According to PBE+D3(BJ), a neutral I-on-S antisite in SbSI (space group Pnma) (24-atom cell) has a mean outward shift of the defect site's first shell of neighbours of 0.227 Å and a largest shift of a host atom of 0.398 Å.
According to DFT (r2SCAN), a neutral Ti-site vacancy (next to 2 Ge, 4 Si and 6 Ti) in WTi3Si3Ge (space group Pm) (32-atom cell) has a mean outward shift of the defect site's first shell of neighbours of -0.056 Å and a largest shift of a host atom of 0.200 Å.
At the DFT-PBEsol level, a neutral Cu antisite on the Sb site (4-fold site) in LaCuSb2 (space group P4/nmm) (32-atom cell) shows a mean outward shift of the defect site's first shell of neighbours of -0.221 Å and a largest shift of a host atom of 0.228 Å.
At the DFT-PBEsol level, a neutral Ge antisite on the Sn site (site 1 of 2) in SnGeSiN4 (space group Pm) (28-atom cell) shows a mean outward shift of the defect site's first shell of neighbours of -0.167 Å and a largest shift of a host atom of 0.264 Å.
According to DFT-PBE, a neutral C-site vacancy (site 2 of 3) in Zr4WC5 (space group R-3m) (30-atom cell) has a mean outward shift of the defect site's first shell of neighbours of 0.095 Å and a largest shift of a host atom of 0.095 Å.
At the DFT (r2SCAN) level, a neutral Zr antisite on the Co site in half-Heusler ZrCoBi (24-atom cell) shows a mean outward shift of the defect site's first shell of neighbours of 0.169 Å and a largest shift of a host atom of 0.243 Å.
According to DFT-PBE, a neutral O vacancy (next to 2 Ir and 1 Ru) in WRuIr2O8 (space group Cmmm) (24-atom cell) has a mean outward shift of the defect site's first shell of neighbours of -0.070 Å and a largest shift of a host atom of 0.112 Å.
According to DFT-PBE, a neutral La-site vacancy in LaIrGe3 (space group I4mm) (25-atom cell) has a mean outward shift of the defect site's first shell of neighbours of -0.038 Å and a largest shift of a host atom of 0.110 Å.
At the DFT-PBE level, a neutral W-site vacancy in WAs2 (space group C2/m) (36-atom cell) shows a mean outward shift of the defect site's first shell of neighbours of -0.035 Å and a largest shift of a host atom of 0.181 Å.
According to DFT (r2SCAN), a neutral Hf-site vacancy in HfPtSi (space group Pnma) (24-atom cell) has a mean outward shift of the defect site's first shell of neighbours of -0.027 Å and a largest shift of a host atom of 0.129 Å.
At the DFT-PBEsol level, a neutral In-on-Al antisite (site 1 of 3) in InAl3N3P (space group Cm) (24-atom cell) shows a mean outward shift of the defect site's first shell of neighbours of 0.120 Å and a largest shift of a host atom of 0.260 Å.
According to DFT-PBE, a neutral Ti-site vacancy in ordered Hf0.5Ti0.5W2 (space group F-43m) (24-atom cell) has a mean outward shift of the defect site's first shell of neighbours of 0.006 Å and a largest shift of a host atom of 0.009 Å.
According to DFT-PBEsol, a neutral Rb-site vacancy in Rb3As5O9 (space group P31m) (34-atom cell) has a mean outward shift of the defect site's first shell of neighbours of 0.088 Å and a largest shift of a host atom of 0.429 Å.
According to DFT-PBEsol, a neutral W-site vacancy (next to 4 C and 2 N) in CrW3C2N2 (space group Fmm2) (under -2.4% of biaxial strain in the (001) plane (on the ordered crystal's own axes), 24-atom cell) has a mean outward shift of the defect site's first shell of neighbours of 0.010 Å and a largest shift of a host atom of 0.101 Å.
At the DFT (r2SCAN) level, a neutral N-site vacancy in GaAlNAs (space group P3m1) (36-atom cell) shows a mean outward shift of the defect site's first shell of neighbours of -0.119 Å and a largest shift of a host atom of 0.805 Å.
At the DFT-PBE level, a neutral Hg-site vacancy in ordered Hg0.5Cd0.5Se0.5Te0.5 (space group R3m) (28-atom cell) shows a mean outward shift of the defect site's first shell of neighbours of -0.124 Å and a largest shift of a host atom of 0.268 Å.